half-Heusler TiIrAs by DFT-r2SCAN (remark: without LO-TO splitting) -> highest-frequency Γ mode without LO–TO splitting 259 cm^-1
In₅AlP₄Sb₂ (P3m1, no. 156), +1.5% uniaxial strain along [1-100] by DFT-PBEsol (remark: without LO-TO splitting) -> highest-frequency Γ mode without LO–TO splitting 406 cm^-1
Cd₃Mg₂SeTe₄ (I4̄m2, no. 119), at 4 GPa by DFT-r2SCAN (remark: without LO-TO splitting) -> highest-frequency Γ mode without LO–TO splitting 294 cm^-1
CsRbCa2As2 (P4mm) by DFT-PBEsol (remark: without LO-TO splitting) -> highest-frequency Γ mode without LO–TO splitting 220 cm^-1